Computed values

TASK on r2SCAN+rVV10 geometries run on a shorted capacitor of polar (Pca21) Hf0.5Zr0.5O2 (001) between W(110) electrodes, 8 cation planes thick, ordered alloy, bcc W strained to fit the film, abrupt single-domain model, polarization counted from cubic fluorite, with 1/2 O removed and 1/2 N added for each outermost cation at its top interface, polarized toward the top interface (remark: not checked against measurements) finished: E_z in the film (+z along the out-of-plane polarization) = -1.3 MV/cm